compound	space group	case	functional	result
Ge2S3	Pnma	-	vdW-DF2	calculated Eg (direct) 0.544 eV
aluminum orthoarsenate	C222_1	-3% (001) biaxial strain	HSE	calculated Eg (direct) 6.244 eV; mh* (harmonic average over directions) 2.642 mₑ
C56H62Si2	P-1	-	LDA	calculated Eg (direct) 1.295 eV
Mg2GaAl3O8	R3m	-1.2% (10-10) biaxial strain	evGW0@r²SCAN	calculated Eg (direct) 7.047 eV